{"formula": "amorphous InGaZnO4 of low density (5.53 g/cm³)", "case": "In atom (bonded to 5 O; 3.95 Å from the defect) at an O vacancy (charge +2; the missing O was bonded to 1 In, 1 Ga and 1 Zn; nearest metals Ga at 1.8 Å, Zn at 1.8 Å, In at 2.2 Å, Zn at 2.8 Å and Zn at 3.3 Å)", "xc": "LAK on r²SCAN geometries", "remark": "such values missed their lab check, which had only other elements; a learned potential made the glass; the sign means little, as η is near 1", "indium-115 quadrupolar coupling C_Q [MHz]": 263}
{"formula": "non-crystalline In–Ga–Zn oxide with [In]:[Ga]:[Zn] = 3:1:1", "case": "In atom (bonded to 5 O; to 6 O without the defect; 2.42 Å from the defect) at an O vacancy (charge 0; the missing O was bonded to 2 In and 2 Zn; nearest metals In at 1.8 Å, Zn at 2.0 Å, Zn at 2.1 Å, In at 2.4 Å and Zn at 3.2 Å)", "xc": "LAK on r²SCAN geometries", "remark": "such values missed their lab check, which had only other elements; a learned potential made the glass", "indium-115 quadrupolar coupling C_Q [MHz]": 291}
{"formula": "amorphous In-Ga mixed oxide with a molar In-to-Ga ratio of 3:1", "case": "In atom (bonded to 6 O at 2.12 to 2.45 Å), defect-free, quenched sample 2", "xc": "r²SCAN with semicore states", "remark": "such values missed their lab check, which had only other elements; a learned potential made the glass", "indium-115 quadrupolar coupling C_Q [MHz]": -162}
{"formula": "non-crystalline In–Ga–Zn oxide with [In]:[Ga]:[Zn] = 3:1:2", "case": "In atom (bonded to 4 O; 3.50 Å from the defect) at interstitial H (charge +1; as a hydroxyl; nearest metals Ga at 2.7 Å, In at 2.8 Å, In at 2.8 Å, In at 2.8 Å and Zn at 2.9 Å)", "xc": "LAK on r²SCAN geometries", "remark": "such values missed their lab check, which had only other elements; a learned potential made the glass; includes a lasting rearrangement of the glass", "indium-115 quadrupolar coupling C_Q [MHz]": 184}